Calculated properties

Q: What does r2SCAN+rVV10 give for a surface O atom (bonded to 3 Hf, and to Co of the adsorbate; 1.2 Å below the adsorbate-free surface's top heavy atom) beside the adsorbed product of the step Co(CO)3(NO) → Co(CO)2(NO)* + CO on hydroxylated monoclinic HfO2(-111), with 2.3 terminal OH and 2.3 bridging OH per nm² (coverage 0.76 per nm²) (remark: the product may have lower forms)?
A: The smallest bond length d(O–Hf) is 2.10 Å, the maximum O–Hf bond length is 2.30 Å and the substrate–adsorbate bond distance d(O–Co) is 1.99 Å.